KMn(HSO4)(SO4)·2H2O (P1) by hybrid DFT (HSE06) -> calculated lowest direct bandgap 5.82 eV
NaTbSeS (R3m, no. 160) by hybrid DFT (HSE06) (remark: 4f levels left out) -> calculated lowest direct bandgap 3.69 eV